Calculated properties

α-cristobalite SiO2(101) slab with single (Q3) silanols at a coverage of 4.9 nm⁻², C atom (in C2H7GaN; bonded to 2 H, C and Ga) of the adsorbed product of the step O-GaEt2* + NH3 → O-GaEt(NH2)* + C2H6 (earlier: GaEt3 binds at O-H and loses Et as C2H6), surface coverage 0.61 nm⁻²; PBEsol ΔSCF on r2SCAN+rVV10 geometries (remark: not checked against measurements; the product may have lower forms); ΔEB(C 1s) vs. C bonded to 2 H, C and Ga in the free GaEt3 molecule: 0.44 eV